Computed values

Task: estimate the rev-vdW-DF2 result for AlBrI2 on Al-terminated Al3Ta(110).
Answer: minimum bond length from adsorbed-species aluminum to surface tantalum 2.69 angstrom, nearest-neighbour distance from adsorbate Al to surface Al 2.91 angstrom, minimum bond length from adsorbed-species bromine to surface aluminum 2.61 angstrom, minimum bond length from adsorbed-species iodine to surface aluminum 2.92 angstrom, intramolecular Al–Br bond length of the adsorbed species 2.50 angstrom and d_max(Al-I) within the adsorbate 2.72 angstrom

Q: What does vdW-DF2 give for trimethylaluminum (TMA) adsorbed on clean Ta(110) (coverage 0.81 per nm², intact) (remark: at best metastable, as a reacted form is lower in r2SCAN+rVV10)?
A: The min. d(Al–Ta), adsorbate Al to surface Ta is 2.89 angstrom.